Simulation summary

orthorhombic MgZnGeO4 (space group Imma); WC; formation energy referenced to the Fd-3m phases of Mg2GeO4 and Zn2GeO4 -9.320 meV atom⁻¹